DFT results

AuGeSb (space group P213, no. 198) was studied in OFR2 (remark: doubtful), where its density of electronic states g(E) within roughly 0.4 eV on either side of the Fermi level equals 0.351 states/eV per atom.

Within HSE06, MgCdSc8Zr2 intermetallic (space group I4/mmm, no. 139) (-0.8% biaxial strain in the (110) plane) is found to have a density of electronic states g(E) within roughly 0.4 eV on either side of the Fermi level of 1.026 states/eV per atom, a strain energy of 1.289 meV atom⁻¹ and an average in-plane stress (tensile positive) of -1.113 GPa.

TiWSiGe3 (space group C2, no. 5) was studied in rev-vdW-DF2, where its density of electronic states g(E) within roughly 0.4 eV on either side of the Fermi level equals 0.445 states/eV per atom.

Within LDA, Ti2CN (space group P-3m1, no. 164) is found to have a density of electronic states g(E) within roughly 0.4 eV on either side of the Fermi level of 0.278 states/eV per atom.

In4AlBi5 (space group I-4) was studied in r2SCAN, where its density of electronic states g(E) within roughly 0.4 eV on either side of the Fermi level equals 0.071 states/eV per atom.

Within HSE06, V10InGa (space group C2/m) is found to have a density of electronic states g(E) within roughly 0.4 eV on either side of the Fermi level of 0.548 states/eV per atom, a G_VRH of 82.01 GPa, a VRH Young's modulus of 214.0 GPa, a maximum zone-centre vibrational frequency of the computational cell of 335.4 cm⁻¹, a ΔH_mix relative to V5In (Cmmm) and V5Ga (Cmmm) of 8.747 meV atom⁻¹ and a Poisson's ratio νH in the Hill approximation of 0.305.

Within AM05, Ti3Fe2Ga3 intermetallic (space group P-62m, no. 189) is found to have a density of electronic states g(E) within roughly 0.4 eV on either side of the Fermi level of 0.725 states/eV per atom.

AlB2-type VB2 (space group P6/mmm) was studied in LDA, where its density of electronic states g(E) within roughly 0.4 eV on either side of the Fermi level equals 0.404 states/eV per atom.

magnesium iron oxide (MgFe2O3) (space group Immm, no. 71) was studied in r2SCAN (remark: doubtful: the run may have ended in a false, metastable or unconverged electronic or spin state), where its density of electronic states g(E) within roughly 0.4 eV on either side of the Fermi level equals 0.387 states/eV per atom, its electron spin polarization in an energy window around EF equals -99.99 % and its maximum zone-centre vibrational frequency of the computational cell equals 513.0 cm⁻¹.

Within PBEsol, AlB2P3 (space group P3m1, no. 156) (remark: doubtful: it relaxed to a cell whose proportions differ from the given one's by over 8%) is found to have a density of electronic states g(E) within roughly 0.4 eV on either side of the Fermi level of 0.095 states/eV per atom.

Y3PdAg2 intermetallic (space group P4/mmm, no. 123) was studied in AM05, where its density of electronic states g(E) within roughly 0.4 eV on either side of the Fermi level equals 0.770 states/eV per atom.

Within PBEsol, ScAlRu2 intermetallic (space group Fm-3m, no. 225) is found to have a density of electronic states g(E) within roughly 0.4 eV on either side of the Fermi level of 0.935 states/eV per atom, a G_VRH of 77.15 GPa, a VRH Young's modulus of 203.0 GPa, a maximum zone-centre vibrational frequency of the computational cell of 308.6 cm⁻¹, a ΔH_mix relative to ScRu (Pm-3m) and AlRu (Pm-3m) of 27.08 meV atom⁻¹ and a Poisson's ratio νH in the Hill approximation of 0.315.

Within r2SCAN, Mo2IrRu5Al4 intermetallic (space group I4/mmm, no. 139) is found to have a density of electronic states g(E) within roughly 0.4 eV on either side of the Fermi level of 0.442 states/eV per atom, a maximum zone-centre vibrational frequency of the computational cell of 393.4 cm⁻¹ and a ΔH_mix relative to MoIr3Al2 (P4/mmm) and MoRu3Al2 (P4/mmm) of -25.36 meV atom⁻¹.

Within HSE06, CdAg2Zn intermetallic (space group C2/m, no. 12) is found to have a density of electronic states g(E) within roughly 0.4 eV on either side of the Fermi level of 0.223 states/eV per atom.

Within WC, W3TaSi8 (space group P4/mmm) is found to have a density of electronic states g(E) within roughly 0.4 eV on either side of the Fermi level of 0.184 states/eV per atom.

MnGaSn (space group I4mm) (+1.5% biaxial strain in the (001) plane) was studied in LAK, where its density of electronic states g(E) within roughly 0.4 eV on either side of the Fermi level equals 0.496 states/eV per atom and its largest single-site spin moment (m_max) equals 3.907 Bohr magnetons.

Within OFR2, hafnium magnesium boride (HfMgB4) (space group P6/mmm, no. 191) (1 + 1 superlattice) is found to have a density of electronic states g(E) within roughly 0.4 eV on either side of the Fermi level of 0.134 states/eV per atom.

Ca3AuIn2 intermetallic (space group P4/mmm, no. 123) was studied in HSE06, where its density of electronic states g(E) within roughly 0.4 eV on either side of the Fermi level equals 0.433 states/eV per atom.

Within PBEsol, Au2Ag8InSn intermetallic (space group Cm, no. 8) is found to have a density of electronic states g(E) within roughly 0.4 eV on either side of the Fermi level of 0.274 states/eV per atom, a G_VRH of 29.38 GPa, a VRH Young's modulus of 81.08 GPa, a maximum zone-centre vibrational frequency of the computational cell of 179.2 cm⁻¹, a ΔH_mix relative to AuAg4Sn (Amm2) and AuAg4In (Amm2) of 0.087 meV atom⁻¹ and a Poisson's ratio νH in the Hill approximation of 0.380.

Within r2SCAN, Nb6PdAu (space group Pm-3) is found to have a density of electronic states g(E) within roughly 0.4 eV on either side of the Fermi level of 1.092 states/eV per atom, a G_VRH of 73.89 GPa, a VRH Young's modulus of 196.9 GPa, a maximum zone-centre vibrational frequency of the computational cell of 235.5 cm⁻¹, a ΔH_mix relative to Nb3Au (Pm-3n) and Nb3Pd (Pm-3n) of 1.068 meV atom⁻¹ and a Poisson's ratio νH in the Hill approximation of 0.332.

Within BEEF-vdW, Zr2TiSnS6Se2 (space group Cm) is found to have a density of electronic states g(E) within roughly 0.4 eV on either side of the Fermi level of 0.139 states/eV per atom.

chromium palladium nitride (Cr3PdN) (space group Pm-3m, no. 221) was studied in r2SCAN, where its density of electronic states g(E) within roughly 0.4 eV on either side of the Fermi level equals 1.217 states/eV per atom and its maximum zone-centre vibrational frequency of the computational cell equals 680.9 cm⁻¹.

Within PBEsol, Fe6Co4NiPt (space group C2/m) is found to have a density of electronic states g(E) within roughly 0.4 eV on either side of the Fermi level of 0.981 states/eV per atom, an electron spin polarization in an energy window around EF of -60.81 %, a G_VRH of 50.92 GPa, a VRH Young's modulus of 140.9 GPa, a largest single-site spin moment (m_max) of 2.762 Bohr magnetons and a Poisson's ratio νH in the Hill approximation of 0.383.

Ta3Co3Rh2 intermetallic (space group Amm2, no. 38) was studied in r2SCAN+rVV10, where its density of electronic states g(E) within roughly 0.4 eV on either side of the Fermi level equals 0.800 states/eV per atom and its ΔH_mix relative to Ta3Rh5 (Cmmm) and Ta3Co5 (Cmmm) equals 29.20 meV atom⁻¹.

lutetium platinum phosphide (LuPtP) (space group Amm2, no. 38) was studied in PBEsol, where its density of electronic states g(E) within roughly 0.4 eV on either side of the Fermi level equals 0.371 states/eV per atom.

Ti2NbAl9 intermetallic (space group P-3m1, no. 164) was studied in HSE06, where its density of electronic states g(E) within roughly 0.4 eV on either side of the Fermi level equals 0.430 states/eV per atom.

Within PBEsol, LiAg5Sb2O8 (space group P-4) is found to have a density of electronic states g(E) within roughly 0.4 eV on either side of the Fermi level of 0.315 states/eV per atom and a maximum zone-centre vibrational frequency of the computational cell of 646.7 cm⁻¹.

iron cobalt telluride (Fe5CoTe6) (space group R-3, no. 148) was studied in PBEsol (remark: doubtful), where its density of electronic states g(E) within roughly 0.4 eV on either side of the Fermi level equals 0.906 states/eV per atom, its electron spin polarization in an energy window around EF equals -15.18 %, its G_VRH equals 58.77 GPa, its VRH Young's modulus equals 148.3 GPa, its maximum zone-centre vibrational frequency of the computational cell equals 238.6 cm⁻¹ and its largest single-site spin moment (m_max) equals 1.889 Bohr magnetons.

Within HISS, NbMo2Al9 intermetallic (space group Fmmm, no. 69) is found to have a density of electronic states g(E) within roughly 0.4 eV on either side of the Fermi level of 0.332 states/eV per atom.

Within r2SCAN, Ta4CuAgAl6 (space group C2/m) is found to have a density of electronic states g(E) within roughly 0.4 eV on either side of the Fermi level of 0.387 states/eV per atom.

Within r2SCAN+SOC, barium indium gallium silicide (Ba4In3Ga3Si2) (space group Imm2, no. 44) is found to have a density of electronic states g(E) within roughly 0.4 eV on either side of the Fermi level of 0.478 states/eV per atom.

Within WC, molybdenum palladium selenide (Mo3PdSe8) (space group R-3, no. 148) is found to have a density of electronic states g(E) within roughly 0.4 eV on either side of the Fermi level of 0.588 states/eV per atom, an electron spin polarization in an energy window around EF of -14.73 % and a largest single-site spin moment (m_max) of 1.063 Bohr magnetons.